Computed values

Compound, Symmetry, System, Functional, Remark, ¹³⁹La Fermi contact hyperfine coupling [MHz], Lanthanum-139 axial hyperfine parameter b (with A∥ = a + 2b) [MHz]
hexagonal La2O3, P-3m1, "Si on La's site next to interstitial O, charge +2, spin 1/2, about Cs symmetry, nucleus: La with 7 O at 2.34 to 2.77 Å, 4.77 Å from the atom with the most spin", r²SCAN on HSE06 geometries, the isotropic part lacks core polarization, 6.10, 1.23
monoclinic ZrO2, P21/c, "Al on Zr's site next to La on Zr's site, charge -1, spin 1/2, about C1 symmetry, nucleus: La with 7 O at 2.24 to 2.52 Å, part of the defect, 2.5 Å from the atom with the most spin", PBEsol on HSE06 geometries, this charge is never the stable one; the isotropic part lacks core polarization, 74.9, 21.9
HfZrO4 (hafnium zirconium oxide), #7, "La–Sc complex (La_Hf–Sc_Hf), polar orthorhombic phase, Hf and Zr in alternate (001) planes, charge -1, spin 1/2, about C1 symmetry, nucleus: La with 8 O at 2.30 to 2.94 Å, part of the defect, 2.31 Å from the atom with the most spin", PBEsol on HSE06 geometries, this charge is never the stable one; the isotropic part lacks core polarization, 90.5, 50.8
HfSiO4, I41/amd, "La on Hf's site next to Y on Hf's site, charge 0, spin 1, about C1 symmetry, nucleus: La with 8 O at 2.29 to 2.48 Å, part of the defect, 4.84 Å from the atom with the most spin", r²SCAN on HSE06 geometries, the defect's images may have set the spin's place; the isotropic part lacks core polarization, 28.5, 19.2
monoclinic HfO2, #14, "La–Cu complex (La_Hf–Cu_i), charge -1, spin 1/2, about C1 symmetry, nucleus: La with 7 O at 2.24 to 2.46 Å, part of the defect, 3.05 Å from the atom with the most spin", r²SCAN on HSE06 geometries, hardly checked against measurements for such a metal; this charge is never the stable one; the isotropic part lacks core polarization, -5.98, 0.30
α-Al2O3, R-3c, "La on Al's site next to interstitial Cu, charge +3, spin 1, about C1 symmetry, nucleus: La with 9 O at 2.12 to 2.89 Å, part of the defect, 4.09 Å from the atom with the most spin", HSE06, hardly checked against measurements for such a metal; the isotropic part lacks core polarization, 5.09, 2.97